Simulation summary

HSE06 ΔSCF on r2SCAN+rVV10 geometries run on a-Al2O3 with F coverage of 7.2 nm⁻², surface Al atom (bonded to 3 O and F, and to F of the adsorbate; 3.0 Å below the adsorbate-free surface's top heavy atom) beside reacted HF (split into F (on Al) and H (on O)), coverage 0.90 per nm² (remark: its lab check passed, but had no case like this; one small patch, and a learned potential made the glass; the surface is metastable, as it has a lower form; its calibration, in a metal, may not carry over; other products may be lower) finished: Al 2p3/2 core-electron binding energy (CEBE) from the adsorbate-free substrate's vacuum level on a scale anchored to one measured line = 81.56 eV
r2SCAN ΔSCF on r2SCAN+rVV10 geometries run on clean (10-10)-oriented AlN surface, surface Al atom (bonded to 3 N, and to N of the adsorbate; level with the adsorbate-free surface's top heavy atom; one of 2 alike) beside intact adsorbed SiH(NMe2)3, coverage 1.08 per nm² (remark: its lab check passed, but had no case like this; its calibration, in a metal, may not carry over; at best metastable, as a reacted form is lower) finished: Al 2p3/2 core-electron binding energy (CEBE) from the adsorbate-free substrate's vacuum level on a scale anchored to one measured line = 77.96 eV
r2SCAN ΔSCF on r2SCAN+rVV10 geometries run on clean (110)-oriented NiAl surface, surface Al atom (bonded to 6 Ni and 4 Al, and to O of the adsorbate; 0.1 Å above the adsorbate-free surface's top heavy atom; one of 2 alike) beside intact adsorbed HCOOH, coverage 1.08 per nm² (remark: its lab check passed, but had no case like this; its calibration, in a metal, may not carry over) finished: Al 2p3/2 core-level binding energy relative to EF (calibrated against one experimental peak) = 72.67 eV
r2SCAN ΔSCF on r2SCAN+rVV10 geometries run on clean (110)-oriented RuAl surface, surface Al atom (bonded to 6 Ru and 2 Al, and to F of the adsorbate; 0.1 Å above the adsorbate-free surface's top heavy atom; one of 2 alike) beside intact adsorbed MoF6, coverage 1.00 per nm² (remark: its lab check passed, but had no case like this; partly dissociated, with a bond stretched by over 18%; its calibration, in a metal, may not carry over; at best metastable, as a reacted form is lower) finished: Al 2p3/2 core-level binding energy relative to EF (calibrated against one experimental peak) = 72.39 eV
PBEsol ΔSCF on r2SCAN+rVV10 geometries run on bare Al(111), surface Al atom (bonded to 9 Al, and to Zn of the adsorbate; 0.1 Å above the adsorbate-free surface's top heavy atom; one of 3 alike) beside reacted ZnEt2 (split into C2H5Zn (on Al) and C2H5 (on Al)), coverage 0.91 per nm² (remark: its lab check passed, but had no case like this; other products may be lower) finished: Al 2p3/2 core-level binding energy relative to EF (calibrated against one experimental peak) = 72.56 eV, aluminum 2p3/2 core-electron binding energy shift (ΔCEBE) from the same level in the substrate = -0.08 eV